Simulation summary

TASK on r²SCAN geometries gives carbon-doped InP (F-43m) with a dopant concentration of 6.1×10²⁰ atoms/cm³ (3.12% of the phosphorus replaced) (periodically repeated neutral impurity, at the pure host's r2SCAN+rVV10 lattice constants, SOC not included) (remark: not checked against measurements) a hole Fermi energy measured down from the top of the valence band of 0.176 eV and a depth of the Fermi level below the CBM of 1.853 eV.

LAK on r²SCAN geometries gives Si3Ge (P-4m2) with Ga on 6.25% of the Ge sites (7.5×10²⁰ cm⁻³) (ordered alloy, periodic array of neutral dopants, at the undoped r2SCAN lattice, no spin-orbit coupling) (remark: not checked against measurements) a hole Fermi energy measured down from the top of the valence band of 0.269 eV and a depth of the Fermi level below the CBM of 1.154 eV.

HSE06 on r²SCAN+rVV10 geometries predicts that 2H-MoS<sub>2</sub>:V (P63/mmc, 12.5% Mo-site substitution, [V] = 2.3×10²¹ cm⁻³) (layered bulk crystal, periodic neutral dopants, pristine r2SCAN+rVV10 cell, no SOC) (remark: not checked against measurements) has a VBM position above E<sub>F</sub> in the charged, jellium-compensated undoped cell with the same hole count of 0.745 eV.

TASK on r²SCAN geometries gives heavily beryllium-doped GaN (P63mc, 2.78% of the gallium replaced, 1.2×10²¹ dopant atoms/cm³) (neutral dopants in a periodic supercell, undoped r2SCAN lattice parameters, without SOC) (remark: not checked against measurements) an E<sub>VBM</sub> − E<sub>F</sub> (pristine host, rigid bands, equal hole concentration) of 0.164 eV and an electronic density of states at E<sub>F</sub> from the undoped band structure, held rigid with the same number of valence band holes of 1.2e+22 per eV per cm³.

HSE06 on r²SCAN geometries gives SiGe (F-43m) with Tl on 6.25% of the Ge sites (1.5×10²¹ cm⁻³) (ordered alloy, periodic array of neutral dopants, at the undoped r2SCAN lattice, no spin-orbit coupling) (remark: not checked against measurements) an E<sub>VBM</sub> − E<sub>F</sub> (pristine host, rigid bands, equal hole concentration) of 0.446 eV and an electronic density of states at E<sub>F</sub> from the undoped band structure, held rigid with the same number of valence band holes of 5.4e+21 per eV per cm³.

HSE06 on r²SCAN geometries predicts that heavily Al-doped Si<sub>3</sub>Ge (P-4m2) with 6.25% substitution on the Ge sublattice (7.5×10²⁰ cm⁻³) (chemically ordered alloy, periodic neutral impurities, r2SCAN lattice of the undoped host, spin-orbit coupling neglected) (remark: not checked against measurements) has a hole Fermi energy measured down from the top of the valence band of 0.281 eV and a depth of the Fermi level below the CBM of 1.123 eV.

DFT (r2SCAN) predicts that InAs (space group F-43m) doped with Zn to 1.1×10²¹ cm⁻³ (6.25% substitution of In) (periodically repeated neutral impurity, at the pure host's r2SCAN+rVV10 lattice constants, SOC not included) (remark: not checked against measurements) has a VBM position above E<sub>F</sub> in the charged, jellium-compensated undoped cell with the same hole count of 0.280 eV.

HSE06 on r²SCAN geometries gives heavily beryllium-doped GaN (P63mc, 6.25% of the gallium replaced, 2.7×10²¹ dopant atoms/cm³) (neutral dopants in a periodic supercell, undoped r2SCAN lattice parameters, without SOC) (remark: not checked against measurements) an E<sub>VBM</sub> − E<sub>F</sub> (pristine host, rigid bands, equal hole concentration) of 0.280 eV and an electronic density of states at E<sub>F</sub> from the undoped band structure, held rigid with the same number of valence band holes of 1.5e+22 per eV per cm³.

LAK on r²SCAN geometries gives GaAs (F-43m) with Zn on 6.25% of the Ga sites (1.4×10²¹ cm⁻³) (periodic array of neutral dopants, at the undoped r2SCAN lattice, no spin-orbit coupling) (remark: not checked against measurements) a hole Fermi energy measured down from the top of the valence band of 0.320 eV and a depth of the Fermi level below the CBM of 1.705 eV.

TASK on r²SCAN geometries predicts that F-43m 3C-SiC with B impurities filling 6.25% of the Si sites (N_B = 3.0×10²¹ cm⁻³) (neutral dopants in a periodic supercell, undoped r2SCAN lattice parameters, without SOC) (remark: not checked against measurements) has an E<sub>VBM</sub> − E<sub>F</sub> (pristine host, rigid bands, equal hole concentration) of 0.274 eV and an electronic density of states at E<sub>F</sub> from the undoped band structure, held rigid with the same number of valence band holes of 1.5e+22 per eV per cm³.

TASK on r²SCAN geometries gives boron-doped SiGe (F-43m) with a dopant concentration of 8.7×10²⁰ atoms/cm³ (3.7% of the germanium replaced) (chemically ordered alloy, periodic neutral impurities, r2SCAN lattice of the undoped host, spin-orbit coupling neglected) (remark: not checked against measurements) a hole Fermi energy measured down from the top of the valence band of 0.358 eV and a depth of the Fermi level below the CBM of 1.426 eV.

TASK on r²SCAN geometries gives silicon-doped InP (F-43m) with a dopant concentration of 7.3×10²⁰ atoms/cm³ (3.7% of the phosphorus replaced) (periodically repeated neutral impurity, at the pure host's r2SCAN+rVV10 lattice constants, SOC not included) (remark: not checked against measurements) an E<sub>VBM</sub> − E<sub>F</sub> (pristine host, rigid bands, equal hole concentration) of 0.205 eV and an electronic density of states at E<sub>F</sub> from the undoped band structure, held rigid with the same number of valence band holes of 5.5e+21 per eV per cm³.